TiTaSr2O6 (Fm-3m) / PBEsol / energy of formation -3.18 eV/atom